* Ge(C6H5O3)(OH)5²⁻ (aq), octahedral, singlet, ligand bound by 1 phenolic O; ligand, in any protonation state: maltolate: B3LYP-D4/C-PCM with 12 explicit outer waters mean bond length from Ge to the ligand's phenolic O 1.966 Å, mean bond length from Ge to hydroxide 1.910 Å, number of hydrogen bonds donated to the outer waters 3, number of hydrogen bonds accepted from the outer waters 10